At the r2SCAN+U level, Mg3FeO4 (Pm-3m) shows a mean voltage with Li down to 1.5 V of 1.71 V, a capacity for Li down to 1.5 V of 174 mAh/g, a change of volume with Li down to 1.5 V of 15 % and a share of the capacity that fully reducing Fe could supply of 100 %. At the DFT (r2SCAN) level, orthorhombic K2SnO3 (potassium stannate) (Pnma) shows a mean voltage with Li down to 1.5 V of 1.62 V, a capacity for Li down to 1.5 V of 128 mAh/g, a change of volume with Li down to 1.5 V of 17 % and a share of the capacity that fully reducing Sn could supply of 100 %.